Simulation summary

* reaction Ni(Me-amd)2(g) + 2 Al(CH3)3(g) → Ni(s) + 2 Al(Me-amd)(CH3)2(g) + C2H6(g), Me-amd: N,N'-dimethylacetamidinate: ωB97M(2) with measured sublimation enthalpies (remark: the same calculation in ωB97M-V missed its lab check) reaction enthalpy ΔH at T = 298 K -3.87 eV
* CoSi (space group P213), N trapped at a vacancy of Co, N next to 3 Si and 1 Co: r2SCAN N LVM energy (lowest of 3 modes, fixed host) 63 meV, ħω_2 of N in the frozen host (ω1 ≤ ω2 ≤ ω3) 70 meV, ħω_max of the three N modes (fixed host) 81 meV
* solid Na(C10H20O5)(hfac) (C10H20O5 has SMILES C1COCCOCCOCCOCCO1), molecular crystal, space group P-1, 2 formula units per primitive cell, an ordered model of a disordered crystal: PBE0-D4//rev-vdW-DF2 (remark: the same calculation in rev-vdW-DF2 missed its lab check on differences between like compounds; melting and decomposition are ignored; this method overstates metal-organics' vapor pressures, on average over tenfold) vapour pressure at 25 °C expressed as log₁₀(p/Pa) -1.5, vapour pressure at 125 °C expressed as log₁₀(p/Pa) 3.6, vapour pressure at 175 °C expressed as log₁₀(p/Pa) 5.3, vapour pressure at 225 °C expressed as log₁₀(p/Pa) 6.6, T_sub(P_vap = 1 Torr) 362 K
* MFM capacitor at V = 0 (film: Pca21 Hf0.5Zr0.5O2 (001), both electrodes: Mo (110)), 10 cation planes thick, ordered alloy, bcc Mo strained to fit the film, abrupt single-domain model, polarization counted from cubic fluorite: PBEsol on r2SCAN+rVV10 geometries (remark: the same calculation in r2SCAN+rVV10 missed its lab check; includes any change in the interface's bonding) n-type Schottky barrier for P away from the electrode relative to P toward it 0.11 eV
* O vacancy near the interface of HfO2/SiO2 on Si(001) (model 2), 0.3 Å into the amorphous HfO2 from interface 3, the second interface of SiO2 with HfO2, at a site bonded to 3 Hf: HISS (remark: one site in one model; one charge is only metastable; the glass itself may hold the carrier; the defect moves or rebonds away from this site; not converged with the cell's size; a lower structure may be missing; the same calculation in HSE06 missed its lab check) +2/0 trap level above the silicon valence band edge 2.10 eV
* gas-phase ion-pair formation e⁻ + SbH2(NHtBu) → SbH(NHtBu)⁺ + H⁻ + e⁻: ωB97M-V//ωB97X-D3(BJ) (remark: not checked against measurements) thermodynamic threshold (T = 0 K) 8.62 eV
* the aqueous cleavage of the Si-O bond of Si(OH)3-OSn(OH)3 (a cluster model of a silicate of Sn) by H3PO4, 3 further explicit waters, etchant at 1 mol/L, associative path: ωB97M-V/C-PCM//B3LYP-D4 (remark: this method missed its lab check; in ωB97M-V/SMD it lies below a neighboring minimum, so is no barrier from that side; includes the metal's uptake of water; the metal may hold too few waters; forms with a further bridge, which can be much lower, were left out) Gibbs free energy of the second transition state (H transfer) relative to the separated reactants at 25 °C -29.6 kJ mol⁻¹, ΔG‡ of TS4 (H transfer) measured from the separated reactants at 25 °C 0.6 kJ mol⁻¹
* the aqueous cleavage of the Ti-O bond of Ti(OH)3-OSi(OH)3 (a cluster model of a silicate of Ti) by HCl, 3 further explicit waters, etchant at 1 mol/L, its parts already together, a path on which the metal first binds the new group: ωB97M-V/C-PCM//B3LYP-D4 (remark: this method missed its lab check; the vibrations don't confirm a saddle; includes the metal's uptake of water; the metal may hold too few waters; forms with a further bridge, which can be much lower, were left out) TS3 free energy vs. free reactants (Ti-O bond rupture, 25 °C) -5.4 kJ mol⁻¹
* monoclinic Ga2O3, H–Ge defect pair (H_i–Ge_Ga), charge 0, on the Ga site with 4 O at 1.84 to 1.87 Å, atom: O with 3 Ga at 1.85 to 1.95 Å, 2.3 Å from the defect: r2SCAN ΔSCF (remark: such values missed their lab check) O 1s BE shift referenced to the same crystallographic site in the pristine host -0.22 eV, O 1s core-level binding energy shift relative to the average over O sites in the perfect crystal -0.45 eV, O 1s initial-state CLS vs. the equivalent site in defect-free bulk -0.17 eV, final-state term of the O 1s CLS (referenced to the equivalent site in the defect-free bulk) -0.05 eV
* α-cristobalite SiO2(101) with 4.9 single silanols per nm², band of the Si-O stretch of O bonded to Mo and Si (mixed with the Mo-O stretch of O bonded to Mo and Si; one mode per cell) at the reacting site before the step O-MoOCl3* + H2S → O-MoOCl2(SH)* + HCl (earlier: MoOCl4 binds at O-H and loses Cl as HCl), 1.6 nm² cell: rev-vdW-DF2 bond length averaged over the stretching bonds 1.668 Å
* CoCp2 adsorbed on bare RuAl(110), coverage 1.00 per nm², intact: r2SCAN+rVV10 (remark: partly dissociated, with a bond stretched by over 18%; at best metastable, as a reacted form is lower in r2SCAN+rVV10) net Bader charge of the adsorbate -1.45 e, ΔΦ -1.10 eV, size of the Hirshfeld-partitioned spin moment on the adsorbed species 1.02 μ_B
* RhSi (space group Pnma), K migration by the vacancy mechanism, on Si's site, paired with a vacancy of Si, axes b < a < c: PBEsol on r2SCAN geometries (remark: not checked against measurements; activation energies built on it missed their lab check) Em along [010] 2.23 eV, upper-bound activation energy for migration in three dimensions 3.07 eV, highest saddle-point energy for solute jumps, relative to the most stable solute–vacancy pair 2.29 eV
* fully OH-passivated Si(111) (one group on each first-layer atom), band of the symmetric C-H stretch of CH3 bonded to Si (3 modes per cell) at the reacting site after the step O-H* + SiMe3(NMe2) → O-SiMe3* + HNMe2, 1.2 nm² cell: rev-vdW-DF2 (remark: an idealized termination; the product may have lower forms) bond length averaged over the stretching bonds 1.103 Å
* Al0.67Sc0.33N (wurtzite), Ca content 8.33% and Si content 8.33% of cation sites, stress-free, one quasi-random Al24Sc16Si4Ca4N48 cell, lowest unconstrained path found for polarization reversal in 48 formula units: PBEsol (remark: not checked against measurements) barrier height for polarization switching 55.9 meV per formula unit
* c-BN, N interstitial, charge 0, D2 but nearly D2d symmetry, local vibrational mode: the highest of 2, mainly a stretch of N-N: RPBE at r2SCAN's lattice harmonic wavenumber ν̃ 1683 cm-1
* a single Ti adatom on W(110) under 3% of biaxial compression: transition-state theory on RPBE with r2SCAN+rVV10's prefactor (remark: not checked against measurements) single-path hopping rate in the most favorable direction at 25 °C 110000 s⁻¹, single-path hopping rate in the most favorable direction at 100 °C 3.4e+06 s⁻¹, single-path hopping rate in the most favorable direction at 250 °C 1.8e+08 s⁻¹, single-path hopping rate in the most favorable direction at 400 °C 1.6e+09 s⁻¹
* bixbyite In2O3, F–C defect pair (F_O–C_O), charge 0, spin 1/2, about C1 symmetry, nucleus: In with 5 O at 2.15 to 2.33 Å and 1 C at 2.21 Å, 2.21 Å from the atom with the most spin: DD-PBE0 on HSE06 geometries (remark: this charge is never the stable one; the isotropic part lacks core polarization) ¹¹⁵In isotropic hyperfine constant 15.1 MHz, axial hyperfine parameter b for indium-115 (with A∥ = a + 2b) 15.6 MHz
* substitutional Cr on the W site of freestanding single-layer Janus WSSe (2H phase): dielectric-dependent range-separated hybrid r2SCAN (remark: a charge is only barely stable) preferred charge state when the Fermi level lies at the middle of the band gap 0.00 e, highest thermodynamically stable charge state 1 e, minimum stable charge state -1 e
* solid Cu(C7H11N2)(C6H12) (C7H11N2 has SMILES CC([NH-])=CC1=NCCC1, C6H12 has SMILES C=CC(C)(C)C), molecular crystal, space group P212121, 4 formula units per primitive cell: rev-vdW-DF2 (remark: this method missed its lab check on differences between like compounds; probably too high, as the crystal has no thermal expansion or disorder) molar sublimation entropy Δ_subS_m(298 K, 1 bar) 228 J/(mol K)
* α-Al2O3 (space group R-3c), Ca–C defect pair (Ca_Al–C_O), in its lowest form at each charge: HSE06 (remark: the pair may not be bound; the supercell may bias an open shell's anisotropy; not checked against measurements) slope of defect formation energy vs. (001) biaxial tensile strain, charge state -2, Fermi level at VBM -760 meV/%, lowest slope of formation energy vs. tensile strain among defect orientations, uniaxial stress along [100], charge -2, Fermi level at the valence band maximum -279 meV/%, upper limit over orientations of the formation energy vs. tensile strain slope, uniaxial stress along [100], charge -2, Fermi energy at the valence band edge -256 meV/%
* C on O's site with added H near the interface of amorphous Al2O3 on amorphous InGa3Zn2O8, 1.0 Å into the amorphous InGa3Zn2O8 from interface 1: HSE06 (remark: one site in one model; the passivant doesn't stay bonded at the defect; its depth differs with its charge; this method missed its lab check) isotropic C-13 hyperfine coupling of the atom with the most spin at charge state +6 175.8 MHz
* the aqueous oxidation of the Si-Si bond of Si(OH)3-SiH2BH3⁻ (a cluster model of boron-doped silicon) by peracetic acid, 3 further explicit waters, etchant at 1 mol/L, multistep oxidation: LC-ωPBE-D3(BJ)/SMD//B3LYP-D4 (remark: this method missed its lab check) maximum Gibbs energy rise from the reactants or any minimum to a later transition state at 25 °C 98.8 kJ mol⁻¹, per-bond log10 TST rate (rate in s⁻¹) for 1 M etchant at T = 25 °C -4.5
* a-Ga-Zn-O (cation ratio Ga:Zn = 1:2), Ga atom (bonded to 4 O; 3.64 Å from the defect) at interstitial H (charge -1; as H on metal; nearest metals Ga at 1.6 Å, Zn at 2.9 Å, Zn at 3.1 Å, Ga at 3.2 Å and Zn at 3.4 Å): r2SCAN (remark: such values missed their lab check; a learned potential made the glass; usually not the lowest form at this charge; the sign means little, as η is near 1) NQCC C_Q for Ga-71 15.3 MHz, EFG tensor asymmetry 0.98
* bare (010) surface of NiSi (space group Pnma, b < a and b < c), surface Ni atom (bonded to 4 Si, and to C of the adsorbate; 0.1 Å above the adsorbate-free surface's top heavy atom) beside intact adsorbed CpH, coverage 0.89 per nm²: r2SCAN ΔSCF on r2SCAN+rVV10 geometries (remark: its lab check passed, but had no case like this; the thin slab distorts; the surface is metastable, as it has a lower form; its calibration, in a metal, may not carry over) BE(Ni 2p3/2) relative to the Fermi edge with single-line experimental calibration 852.92 eV